Within GGA-PBEsol, substitutional Zn on the Ni site (Zn$_{\mathrm{Ni}}$) in NiFe [No. 166] (1 in 16) is found to have a DOS near E$_{F}$ (about ±0.4 eV) of 1.072 states/eV per atom, a spin polarization near the Fermi level of -38.69 %, a cell spin magnetic moment of 48.83 μB and a maximum spin magnetic moment on a single atom of 2.433 μB.
A neutral vacant S site (Va$_{\mathrm{S}}$) in ordered ZnSe$_{0.25}$S$_{0.75}$ [No. 215] (32-atom cell, from the pure elements) was studied in r²SCAN+D4, where its formation enthalpy equals 4.4 eV.
Within GGA-PBEsol, a film with its surfaces parallel to the (100) planes of platinum silicide (about 11 Å thick, with Ge for the outermost Si) is found to have an average nearest-neighbour interatomic distance of 2.429 Å, a geometric thickness (center to center of the outermost atoms) of 10.56 Å and a d$_{NN}$ between a substituted site and the rest of the film of 2.523 Å.
Within GGA-PBE, a (100)-oriented surface of WGeSi [No. 65] (9.3 Å film) is found to have an average nearest-neighbour interatomic distance of 2.563 Å, a film thickness (nucleus to nucleus) of 7.469 Å and a shortest interatomic contact of 2.488 Å.